Calculated properties

Si0.5Ge0.5(100)-(2×1), with one Cl on each dimer atom, etch step (*Ge)(*GeCl)(*Si)SiCl + H(g) → Si-H-Ge, with the radical bridging the two atoms whose bond has parted (H• breaking the Si-Ge back bond, from the Si side), surface area of 1.22 nm² per cell by r2SCAN+rVV10 (remark: a structure isn't fully relaxed; its electronic state is in doubt; one random arrangement of the alloy) => zero-point correction to the reaction energy (from the separated reactants to the product) 0.15 eV